Simulation summary

Compound; Space group; Method; Remark; Result
TiMnTe₂; Pmmn, orthorhombic; r2SCAN+rVV10; -; "largest atomic moment 4.33 μB; magnetisation 0.00 T; size of the spin polarisation at Fermi level 0.00 %; lead of parallel spins over the best other order -98 meV per magnetic atom"
K4FeTe3; C2/c; r2SCAN meta-GGA; the magnetic order is undecided; "largest atomic moment 3.38 μB; magnetisation 0.03 T; lead of parallel spins over the best other order -3 meV per magnetic atom"